According to SCAN, Ge3SSe2 in P-3m1 has a theoretical band gap of 0.00 eV.
At the GFN1-xTB (tight binding) level, titania (TiO2) in #180 (-1.5% biaxial strain in the (11-20) plane) shows a theoretical band gap of 3.16 eV. Measurements on unstrained TiO2 (tetragonal) find a band gap of 3.1 eV.
According to DFT (PBE), a sheet of CuGaBr4 has a theoretical band gap of 0.42 eV.
At the DFT-LDA level, cubic BaMoO3 shows a theoretical band gap of 0.00 eV.
According to HSE06@PBE, Sn3GeO4 in #8 (at 2 GPa) has a theoretical band gap of 1.96 eV.
According to DFT (PBE), a sheet of WMoSe3Te (-1.5% uniaxial strain along a shortest lattice vector) has a theoretical band gap of 1.28 eV.
According to HSEsol, GeZr2SiO8 in #35 (on the lattice of HfZr2SiO8) has a theoretical band gap of 3.64 eV.
At the GW (G0W0 from PBEsol) level, Ga2AlPAs2 in #119 (+3% biaxial strain in the (001) plane, other dimensions held) shows a theoretical band gap of 1.25 eV.